Simulation summary

PBE+D3(BJ) run on CaCdBr4 (C2/m), sheet, 1 layer finished: calculated lowest direct band-gap energy E_dir = 3.450 eV